Calculated properties

Task: estimate the r2SCAN+U result for Mg₄O₅V (C2/m) (temperature: 300) (remark: without scattering by spins).
Answer: average κ_L at room temperature without isotope scattering (r2SCAN+U, phonon BTE) 30.31 W/mK, κ_ph,a (300 K, r2SCAN+U BTE) 27.57 W/mK and lattice thermal conductivity along the c axis at room temperature (BTE, r2SCAN+U) 25.75 W/mK